Computed values

SevenNet-0 (machine-learned potential) gives Cu3ZrZn2 [P-3m1] (remark: doubtful: the cell and its end members may not have kept one structure) a ΔH_mix relative to CuZr (Pm-3m) and CuZn (Pm-3m) of -75.82 meV atom⁻¹.